| Crystal | Symmetry | Theory | Remark | E_f [eV atom⁻¹] | experiment |
|---|---|---|---|---|---|
| SnS2 | Fd-3m | SevenNet-l3i5 (machine-learned potential) | - | -0.37 | SnS2 (berndtite, P-3m1): formation enthalpy = -153.6 kJ/mol (298 K) |
| trigonal InSb4Te7 | P-3m1 | optB88-vdW | doubtful: it includes the strain energy of another functional's geometry | -0.14 | - |